According to ωB97M-V//r2SCAN+rVV10, the reaction [C4H11O3P]* + Ru(tmm)(CO)3 → [C4H11O3P]Ru(tmm)(CO)2* + CO (Ru(tmm)(CO)3 = tricarbonyl(trimethylenemethane)ruthenium) at a full inhibitor layer of butylphosphonic acid (bound by BuPO3H2 + OH* → PC4H10O3* + H2O; 4.5 per nm²) on hydroxylated m-ZrO2(-111) slab carrying 4.5 bridging OH per nm² (1.33 nm² supercell) (remark: not checked against measurements; the reference layer relaxed to a lower form) has a reaction energy (from the separated reactants to the adsorbed products) of 0.96 eV. According to r2SCAN+rVV10, the reaction Mo(CO)6 → Mo(CO)5* + CO at a full inhibitor layer of (dimethylamino)trimethylsilane (bound by SiMe3(NMe2) + H* → SiC3H9* + C2H7N; 2.7 per nm²) on amorphous Al2O3 surface bearing 7.2 OH groups per nm² (1.11 nm² supercell) (remark: not checked against measurements; one patch of a glass that a learned potential made; the slab has a lower form) has a reaction energy (from the separated reactants to the adsorbed products) of 1.44 eV. At the rev-vdW-DF2 level, the dissociation of adsorbed CH4 into adsorbed CH3 and H on the Al/Ni-terminated NiAl(110) surface (remark: not checked against measurements) shows a reaction energy (each species adsorbed separately) of 0.58 eV. According to optB88-vdW//rev-vdW-DF2, the reaction C2H5* + O* → CH3CH* + OH* on Ni(111) (remark: not checked against measurements) has a reaction energy (each species adsorbed separately) of -0.03 eV. At the r2SCAN+rVV10//rev-vdW-DF2 level, the reaction TaH3Cp2* + H* → TaH3(Cp)* + CpH* on Si-terminated TaSi2(10-12) (remark: this method puts whole depositions too far uphill; the surface itself rearranges) shows a reaction energy (each species adsorbed separately) of -1.33 eV. According to rev-vdW-DF2//r2SCAN+rVV10, the reaction CF3COOH → C2OF3* + O* + H* (in which further bonds part too) on bare Mo(110) slab (1.12 nm² supercell) (remark: not checked against measurements; other bonds change too) has a reaction energy (from the separated reactants to the adsorbed products, with the surface annealed) of -4.66 eV. At the HSE06-D3(BJ)//r2SCAN+rVV10 level, the reaction [C6H5N]H* + Hf(NMe2)4 → [C6H5N]Hf(NMe2)3* + HNMe2 (Hf(NMe2)4 = tetrakis(dimethylamido)hafnium) at a full inhibitor layer of aniline (bound by aniline + OH* → C6H6N* + H2O; 4.3 per nm²) on amorphous InGaZnO4 with 6.9 OH per nm² (1.16 nm² cell) (remark: not checked against measurements; one patch of a glass that a learned potential made; the slab has a lower form) shows a reaction energy (from the separated reactants to the separated products) of 2.27 eV. According to rev-vdW-DF2, the reaction cyclo[CH2CH2CH2CH2CH2]* → cyclo[CH2CH2CH2CH2CH]* + H* on Si-terminated C49-TiSi2(021) (axes a < c < b) (remark: not checked against measurements) has a reaction energy (each species adsorbed separately) of -0.49 eV. At the r2SCAN+rVV10//rev-vdW-DF2 level, the reaction Rh(chd)* → Rh(cyclo[CH2CHCHCHCHCH])* + H* on Rh(111) (chd: 1,3-cyclohexadiene) (remark: this method puts whole depositions too far uphill; the slab's lower magnetic state isn't used) shows a reaction energy (each species adsorbed separately) of -0.64 eV. According to ωB97M-V//r2SCAN+rVV10 with a CCSD(T) cluster correction, the reaction SiH2CH3* → SiH* + CH4(g) (elimination from an adsorbed fragment; the group's CH3 leaves with one of its own H atoms) at the two atoms of one dimer (Ge-SiH2CH3 and Ge-H) on hydrogen-passivated (2×1) reconstruction of the silicon (001) surface, outside the reaction site (2.36 nm² surface cell) (remark: not checked against measurements) has a reaction energy (to the separated products) of 1.85 eV, a reaction energy (to the adsorbed products, before desorption) of 1.71 eV and a desorption energy of the gaseous product of 0.14 eV. At the r2SCAN+rVV10 level, the reaction Ga (adatom) + Si (top layer) → Ga (top layer) + Si (adatom) (an adatom's exchange into the top layer) on clean silicon (001) 2×1 surface under an equibiaxial in-plane strain of +3.0% (2.51 nm² surface cell) (remark: not checked against measurements; a bare dimer is flat rather than buckled in some state; on this stretched face a flat dimer may be lower) shows a reaction energy of -0.05 eV. According to HSE06-D3(BJ)//r2SCAN+rVV10, the reaction PH3(g) → PH2* + H* (dissociative adsorption; PH2 goes to the Ga atom and H to the Ge atom) at the two atoms of one dimer (bare Ge and bare Ga) on clean Ge(001)-(2×1) (2.56 nm² surface cell) (remark: not checked against measurements) has a reaction energy (from the separated reactants to the product) of -1.13 eV. According to r2SCAN+rVV10, the reaction HfCp(NMe2)3 → Hf(C5H5)(NMe2)2* + NMe2* (HfCp(NMe2)3 = (cyclopentadienyl)tris(dimethylamido)hafnium) on bare Ru(0001) slab (1.01 nm² supercell) (remark: not checked against measurements) has a reaction energy (from the separated reactants to the adsorbed products) of -2.79 eV. At the rev-vdW-DF2 level, the dissociation of adsorbed IrCl(CO)2 into adsorbed Ir(CO)2 and Cl on the Al/Ir-terminated IrAl(110) surface (remark: this method puts whole depositions too far uphill) shows a reaction energy (each species adsorbed separately) of -0.34 eV. According to optB88-vdW//rev-vdW-DF2, the reaction CH2N* → CH2* + N* on Si-terminated IrSi(011) (axes b < a < c) (remark: not checked against measurements) has a reaction energy (each species adsorbed separately) of 0.87 eV. According to r2SCAN+rVV10//rev-vdW-DF2, the reaction CHCHCCHCHO* → CHCHCCHCO* + H* on Cu(111) (remark: not checked against measurements) has a reaction energy (each species adsorbed separately) of 0.38 eV. According to RPBE//rev-vdW-DF2, splitting of chemisorbed CH3N into adsorbed CH2N and a hydrogen adatom on Si-terminated WSi2(112) with the tetragonal structure (remark: not checked against measurements) has a reaction energy (each species adsorbed separately) of 0.00 eV. At the ωB97M-V//r2SCAN+rVV10 level, the reaction PhSH → SPh* + H* (by S-H scission, opening one of the surface's Si-O bonds; PhSH = benzenethiol) on amorphous SiO2 surface bearing 4.1 OH groups per nm² (1.45 nm² supercell) (remark: not checked against measurements; one patch of a glass that a learned potential made; the slab has a lower form) shows a reaction energy (from the separated reactants to the adsorbed products) of 0.01 eV. At the optB88-vdW//rev-vdW-DF2 level, the reaction OH* → H* + O* on Sc/Si-terminated ScSi(010) (axes c < a < b) (remark: not checked against measurements; the program warned about an electronic state) shows a reaction energy (each species adsorbed separately) of -0.24 eV. According to optB88-vdW//rev-vdW-DF2, *RhCl(CO)2 + *AlH2 → *Rh(CO)2 + *AlH2Cl on the mixed Al/Rh-terminated RhAl(110) surface (remark: this method puts whole depositions too far uphill) has a reaction energy (each species adsorbed separately) of -1.27 eV. At the r2SCAN+rVV10//rev-vdW-DF2 level, the reaction Ti(NH2)I2* → Ti(HI)(NH)I* on N/Ti-terminated TiN(100) (remark: this method puts whole depositions too far uphill) shows a reaction energy (each species adsorbed separately) of 2.39 eV. According to HSE06-D3(BJ)//r2SCAN+rVV10, the reaction SiH2(g) → SiH2* (addition to dangling bonds; the Si atom bridges the two sites) at two neighbouring top atoms (bare Si and bare Si) on 4H-SiC(0001) that is otherwise covered with H (0.98 nm² surface cell) (remark: not checked against measurements; a structure isn't fully relaxed; its electronic state is in doubt) has a reaction energy (from the separated reactants to the product) of -4.60 eV. According to optB88-vdW//r2SCAN+rVV10, the reaction O-H* + MoOF4 → O-MoOF3* + HF on β-Si3N4(0001) surface terminated with 6.0 OH nm⁻² and 6.0 NH nm⁻² (1.50 nm² supercell) (remark: not checked against measurements; the slab has a lower form) has a reaction energy (from the separated reactants to the separated products) of -0.31 eV. At the ωB97M-V//r2SCAN+rVV10 level, the etch step (*Si)SiCl3 → *SiCl + SiCl2(g) (SiCl2 leaving; once the site has reacted with 2 Cl2; Ge in place of one of the site's Si neighbours) on Cl-terminated Si(100)-(2×1), one Cl per dimer atom (1.18 nm² surface cell) (remark: r2SCAN+rVV10 missed its lab check on desorption; includes the strain of a crowded layer) shows a reaction energy (to the separated products) of 0.89 eV and a desorption energy of the gaseous product of 0.20 eV. According to PBE0-D3(BJ) on r2SCAN+rVV10 geometries, the reaction Hf-O + HCl → Hf-Cl + H-O of one molecule with one Hf-O bond in amorphous phase of HfSiO4 (one typical reaction site, bond length 2.24 Å, first shell of the attacked Hf: 6 O, of the leaving O: 1 Si and 2 Hf at 104° and 127° to the bond) (remark: the same calculation in r2SCAN+rVV10 missed its lab check on reaction energies; a learned potential made the glass; other bonds change too; the search is unsure in glasses with a metal; the molecule splits at another bond first; the attacked bond doesn't fully break) has a reaction energy (from the free gas and the empty glass, negative if favourable) of 0.44 eV. At the rev-vdW-DF2//r2SCAN+rVV10 level, the reaction RuO3(OH)* + H2 → RuHO3* + H2O on Cu2O(100) with 5.6 bridging OH per nm² (a model of copper's native oxide), carrying the product of O-H* + RuO4 → O-RuO3(OH)* (1.43 nm² cell) (remark: not checked against measurements; the precursor's own reaction is doubtful) shows a reaction energy (from the separated reactants to the separated products) of 0.03 eV. At the optB88-vdW//rev-vdW-DF2 level, decomposition of adsorbed Al(CH3)I to adsorbed AlI and adsorbed CH3 on Al/Sc-terminated Al3Sc(111) (remark: this method puts whole depositions too far uphill) shows a reaction energy (each species adsorbed separately) of 0.42 eV. According to r2SCAN+rVV10//rev-vdW-DF2, CH* dissociation to C* and H* on Ir(111) at a precoverage of 7.8 CH nm⁻² (surface cell area 1.03 nm²) (remark: not checked against measurements) has a reaction energy (each species adsorbed separately) of 0.78 eV. At the rev-vdW-DF2 level, the reaction MoOCl2* → MoOCl* + Cl* on Mo/N-terminated β-Mo2N(001) (remark: this method puts whole depositions too far uphill) shows a reaction energy (each species adsorbed separately) of -0.55 eV. At the rev-vdW-DF2 level, CH3C(CH)CH2* + O* -> CH3C(CH)CH* + OH* on W (110) (remark: not checked against measurements) shows a reaction energy (each species adsorbed separately) of 0.75 eV. According to optB88-vdW//rev-vdW-DF2, the splitting of adsorbed SiBr2Cl2 into adsorbed SiBrCl2 and one bromine adatom on the silicon-terminated (210) face of TiSi (axis lengths b < c < a) (remark: not checked against measurements) has a reaction energy (each species adsorbed separately) of -1.86 eV. At the PBE0-D3(BJ) on r2SCAN+rVV10 geometries level, the reaction Si-O + HCl → Si-Cl + H-O of one molecule with one Si-O bond in phosphosilicate glass (PSG) with P:Si = 1:8 (Si32P4O74 model) (one bond selected for low E_TS, r = 1.63 Å, CN(attacked Si) = 4 O, CN(leaving O) = 2 Si, θ(Si–O–Si) = 137°) (remark: the same calculation in r2SCAN+rVV10 missed its lab check on reaction energies; the glass is a bond-switching model) shows a reaction energy (from the free gas and the empty glass, negative if favourable) of 0.43 eV.